DFT results

compound & case & functional & remark & O 1s BE shift (initial state only) vs. mean O BE of the defect-free film [eV] & O 1s binding energy shift without final-state effects, relative to the same atom in the absence of the defect [eV] \\
\hline
amorphous InGaZnO$_{4}$ generated with a cooling rate of 3 K/ps & O atom (bonded to 2 In and 1 Ga; 3.70 Å from the defect) at an O vacancy holding two H (charge +2; as one H on metal and a hydroxyl; the missing O was bonded to 3 Ga; nearest metals Ga at 1.6 Å, Ga at 2.1 Å, Ga at 2.7 Å, Ga at 2.9 Å and In at 3.4 Å) & r²SCAN & not checked against measurements; a learned potential made the glass; includes a lasting rearrangement of the glass; without the cell's charged background, about 0.2 eV higher per unit of positive charge; with the core hole its sign may differ & -0.46 & 0.19 \\